Simulation summary

## OsHfGe in P6̄2m, No. 189
RPBE results
remark: not checked against measurements; the lattice has imaginary phonons at 295 K in one or more functionals
areal ballistic conductance for transport normal to the (0001) plane: 0.735 ×10¹⁵ S/m²
areal ballistic conductance for transport normal to the (101̄0) plane: 0.226 ×10¹⁵ S/m²
areal ballistic conductance for transport normal to the (112̄0) plane: 0.225 ×10¹⁵ S/m²
areal ballistic conductance for transport normal to the (101̄1) plane: 0.640 ×10¹⁵ S/m²
orientation-averaged ballistic conductance per unit area: 0.456 ×10¹⁵ S/m²

## Cu₂Lu in Imma, No. 74
TASK results
remark: not checked against measurements
areal ballistic conductance for transport normal to the (001) plane: 0.572 ×10¹⁵ S/m²
areal ballistic conductance for transport normal to the (100) plane: 0.808 ×10¹⁵ S/m²
areal ballistic conductance for transport normal to the (010) plane: 0.557 ×10¹⁵ S/m²
areal ballistic conductance for transport normal to the (110) plane: 0.796 ×10¹⁵ S/m²
areal ballistic conductance for transport normal to the (101) plane: 0.753 ×10¹⁵ S/m²
areal ballistic conductance for transport normal to the (011) plane: 0.571 ×10¹⁵ S/m²

## Nb₇B₄C₄ in Immm, No. 71, relaxed using the r2SCAN functional, a the shortest axis and c the longest
hybrid DFT (HSE06) results
areal ballistic conductance for transport normal to the (001) plane: 0.156 ×10¹⁵ S/m²
areal ballistic conductance for transport normal to the (100) plane: 0.475 ×10¹⁵ S/m²
areal ballistic conductance for transport normal to the (010) plane: 0.419 ×10¹⁵ S/m²
areal ballistic conductance for transport normal to the (110) plane: 0.431 ×10¹⁵ S/m²
areal ballistic conductance for transport normal to the (101) plane: 0.473 ×10¹⁵ S/m²
areal ballistic conductance for transport normal to the (011) plane: 0.418 ×10¹⁵ S/m²